According to PBEsol on rescaled r²SCAN geometries, a free-standing 0.66 nm diameter [2-1-10] nanowire of Ni2Al3 (P-3m1) (10 atoms per repeat, as Al6Ni4, 300 K, current along the wire) (remark: not checked against measurements) has a Sharvin conductance of 4.26 G₀, an area-normalized ballistic conductance of 0.979 ×10¹⁵ S/m², a (G_bal/A)/(G_bal/A)_bulk of 1.64 and a ratio of electrical conductivity to that of the bulk for a common constant relaxation time of 1.02. At the PBEsol on rescaled r²SCAN geometries level, a freestanding [111]-oriented nanowire, 1.26 nm in diameter, of AlSc (Pm-3m, cubic) (38 atoms per repeat, as Al19Sc19, 300 K, current along the wire) (remark: not checked against measurements; partly reconstructed from the ideal cut; functionals differ widely on its moments) shows a ballistic conductance at E − E_F = -0.2 eV of 3.77 G₀, a ballistic conductance at E − E_F = -0.1 eV of 4.17 G₀, a ballistic conductance at E − E_F = +0.1 eV of 4.64 G₀ and a ballistic conductance at E − E_F = +0.2 eV of 2.81 G₀. At the RPBE on rescaled r²SCAN geometries level, a freestanding [111]-oriented nanowire, 0.94 nm in diameter, of OsSi (Pm-3m, cubic) (28 atoms per repeat, as Os14Si14, 300 K, current along the wire) (remark: not checked against measurements) shows a ballistic conductance at E − E_F = -0.2 eV of 6.89 G₀, a ballistic conductance at E − E_F = -0.1 eV of 7.46 G₀, a ballistic conductance at E − E_F = +0.1 eV of 5.52 G₀ and a ballistic conductance at E − E_F = +0.2 eV of 4.12 G₀. According to PBEsol + non-self-consistent spin-orbit coupling on rescaled r²SCAN geometries, a freestanding [2-1-10]-oriented nanowire, 0.45 nm in diameter, of Re (P63/mmc, hexagonal) (3 atoms per repeat, 300 K, current along the wire) (remark: not checked against measurements; functionals differ widely on its moments) has a ballistic conductance at E − E_F = -0.2 eV of 3.70 G₀, a ballistic conductance at E − E_F = -0.1 eV of 4.22 G₀, a ballistic conductance at E − E_F = +0.1 eV of 3.46 G₀ and a ballistic conductance at E − E_F = +0.2 eV of 2.92 G₀. According to RPBE on rescaled PBEsol geometries, a freestanding [111]-oriented nanowire, 1.47 nm in diameter, of AlCo (Pm-3m, cubic) (74 atoms per repeat, as Al37Co37, 300 K, current along the wire) (remark: not checked against measurements; functionals differ widely on its moments; the k-mesh may miscount a channel) has a Sharvin conductance of 11.6 G₀, an area-normalized ballistic conductance of 0.510 ×10¹⁵ S/m², a (G_bal/A)/(G_bal/A)_bulk of 1.21, a ratio of electrical conductivity to that of the bulk for a common constant relaxation time of 0.524 and a percentage of ballistic conductance carried by majority-spin electrons of 46 %.